We ran HISS+SOC on VNb5(110) [C2/m] (slab thickness = 12.2 Å) and found that its work function is 3.55 eV.
We ran DFT-HSE06 on a two-dimensional structure of Ta2S and found that its work function is 3.72 eV.
When GaCuZr(100) [Pnma] (slab thickness = 9.7 Å) is calculated with DFT-PBEsol, the work function is 4.67 eV.
When a (110)-oriented surface of yttrium hexaboride (YB6) [Pm-3m] (slab thickness = 11.5 Å) is calculated with DFT-r2SCAN, the work function is 5.18 eV. Experimentally, YB6 (Pm-3m) has a work function of 2.2 eV.